compound	symmetry	system	functional	r$_{min}$(As–F), charge state q = +4 [Å]	magnitude of the As displacement from its lattice site for defect charge +4 [Å]	r$_{min}$(As–F), charge state q = +3 [Å]	magnitude of the As displacement from its lattice site for defect charge +3 [Å]	r$_{min}$(As–F), charge state q = +2 [Å]	magnitude of the As displacement from its lattice site for defect charge +2 [Å]
CaF$_{2}$	Fm$\bar{3}$m	As$_\text{F}$ defect	r2SCAN	1.85	1.82	1.92	1.92	1.91	1.74